Compound  Space group  Method  Result
In2AsS  P4/mmm, #123  r2SCANh  volume per atom 22.2 A^3/atom
Pb15Zr16RuO48  P1  r²SCAN  density 7.73 g/cc; signed distance to the hull of all other phases (positive above) 59 meV/atom; cohesive energy 6.13 eV/atom
RbKSrNb6Cl18  R3  HSE06  heat of formation -1.70 eV/atom
(13-4) Hg8Zn7BeS16 surface  P1, #1  r²SCAN  surface energy γ 0.28 J/m²